Calculated properties

Crystal  System  Functional  Remark  Largest depth attained by F along the inward normal from the uppermost host atom (negative above it) [Å]  Closest-approach distance r_min of the projectile to any copper atom [Å]
clean Cu(111)  one impact of a neutral 5 eV F atom, incident along the normal, on a line that passes 0.71 Å from Cu at the top and 1.90 Å from Cu at the top, slab at 0 K  r2SCAN molecular dynamics  one trajectory, not a mean  -1.02  1.36